At the GGA-PBEsol level, a neutral Rh-on-Sn antisite in LaRhNiSnSb (P4/nmm) (30-atom cell, from the pure elements) shows a formation energy of 1.22 eV.
At the GGA-PBEsol level, the (110) surface of Co5CuGa4 (P4/mmm) (4.0 Å film) shows a mean distance to the nearest neighbour of 2.420 Å, a distance between the film's outermost nuclei of 2.907 Å and a shortest distance between two atoms of 2.375 Å.
According to HSEsol, the (101̄0) face of Al₄MgSr (P6/mmm) (8.0 Å thick layer) (remark: doubtful: it includes the strain energy of another functional's geometry) has a surface energy of 1.08 J/m2.
According to GGA-PBEsol, the neutral B vacancy (site 1 of 3) in AlB₃P₄ (R3m) (32-atom cell, chemical potentials of the pure elements) has a formation energy of 2.73 eV.
At the BEEF-vdW level, the (110) face of Cu₃AsTe₄ (Pmn2₁) (10.9 Å thick layer) shows a work function of 5.33 eV.
According to vdW-DF-cx, Al₂CuIr (Fm3̄m) has a density of states within about 0.4 eV of the Fermi level of 0.372 states/eV per atom.
According to HSE, the (110) face of ZnAuY₂ (Fm3̄m) (10.0 Å thick layer) has a work function of 3.55 eV.
At the GGA-PBEsol level, the (010) face of Pt₂ScSi (Cmcm) (4.9 Å thick layer) shows a surface energy of 1.98 J/m2.
At the HSE level, Al₅Fe₆Mn (Cmmm) shows a magnetic moment of 1.42 μB/atom.
At the HISS level, substitutional Ga on the Sn site (next to 4 Ag, 2 Cu and 8 Ni) in Sn₄Cu₃AgNi₈ (P4/mmm) (substitution level 1/8) shows a density of states within about 0.4 eV of the Fermi level of 0.335 states/eV per atom.
At the r2SCAN+D4 level, CdInPSe (R3m) shows a hole mass (harmonic mean over directions) of 0.184 m_e.
At the r²SCAN level, Sr3In2P4 (Pnnm) shows a computed band gap of 0.99 eV.
According to r²SCAN, Pb substituting for Al in Hf3AlN (Cmcm) (1 in 6) has a lattice constant a of 3.316 Å, a lattice constant b of 11.43 Å, a lattice constant c of 8.889 Å, a mean distance from the doped site to its 8 nearest neighbours of 2.945 Å and a change in volume per atom of 1.339 %.
According to WC, GaCoFeNb (F4̄3m) has a magnetic moment of 0.25 μB/atom.
According to HSE12s, Ga₃Cu₁₁ (Pm) has a density of states within about 0.4 eV of the Fermi level of 0.230 states/eV per atom.
According to HSE, the (112̄0) face of GaSrSiH (P3m1) (8.3 Å thick layer) has a computed smallest direct gap of 1.131 eV.
At the HSE level, substitutional Si on the Al site (site 8 of 15) in Al₁₃Co₄ (Pnnm) (substitution level 1/78) shows a substitution energy of 0.60 eV.
According to r²SCAN, Cd2Al8As7PS2 (Pm) has a hole mass (harmonic mean over directions) of 0.333 m_e, a median energy of the optical transitions of 5.050 eV and an energy of mixing from CdAl4P4S and CdAl4As4S in the R3m structure of 1.485 meV/atom.
According to HSE, ordered Zn₀.₃₇₅Cd₀.₆₂₅S (Cm) (remark: doubtful: it includes the strain energy of another functional's geometry) has an energy of mixing from ZnS and CdS in the P63mc structure of 15.96 meV/atom.
At the DFT-LDA level, substitutional Sb on the W site in ordered W₀.₂₅Mo₀.₇₅Se₂ (P6̄m2) (substitution level 1/4) (remark: doubtful: it includes the strain energy of another functional's geometry) shows a substitution energy of 4.66 eV.
According to GGA-PBEsol, the (001) surface of ScFe4Si2 (P42/mnm) (5.6 Å film) has a density of states within about 0.2 eV of the Fermi level of 0.971 states/eV per atom, a spin polarisation near the Fermi level of -20.67 % and a largest spin moment on one atom of 2.071 μB.
At the r2SCAN+SOC level, Ga₆MoHf (P4/mmm) shows a density of states within about 0.4 eV of the Fermi level of 0.376 states/eV per atom.
According to GGA-PBEsol, W3MoC4 (P-6m2) has a bulk modulus of 400 GPa.
At the r²SCAN level, a neutral Li interstitial defect in VHfO₄ (P2/c) (24-atom supercell) shows a net spin moment of the cell of 5 μB and a largest spin moment on one atom of 1.294 μB.
According to GGA-PBEsol, Ni₃O₄ (I4₁/amd) (remark: doubtful) has a density of states within about 0.4 eV of the Fermi level of 0.577 states/eV per atom and a largest spin moment on one atom of 1.048 μB.
According to HSE06+D3(BJ), the neutral I vacancy in LaF₂I (R3̄m) (32-atom cell, chemical potentials of the pure elements) (remark: doubtful: it includes the strain energy of another functional's geometry) has a formation energy of 4.34 eV.
According to WC, substitutional Hf on the vanadium site (next to 2 Ti, 3 V and 9 W) in W₅V₅Ti₂ (P3m1) (substitution level 1/15) has a density of states within about 0.4 eV of the Fermi level of 1.197 states/eV per atom.
At the MACE-MPA-0 (machine-learned potential) level, the neutral O vacancy (next to 1 Ta) in TaLa₆O₁₂ (R3̄) (38-atom cell, chemical potentials of the pure elements) shows a formation energy of 1.70 eV.
According to HSE, the neutral Ta vacancy in Ir₉Ta₂Zr (P4/mmm) (24-atom supercell) has a density of states within about 0.4 eV of the Fermi level of 0.516 states/eV per atom.
According to LDA (VWN), a sheet of Ga2TeSe (Pnma) (2 layers) has a hole mass (harmonic mean over directions) of 1.904 m_e.
At the MS1 level, CuAgB2Se4 (I-4) shows a volume of 18.0 Å³/atom.
According to r2SCAN+D3(BJ), the (110) face of Cu₄AuSc₅ (P4/mmm) (9.2 Å thick layer) has a surface energy of 1.65 J/m2.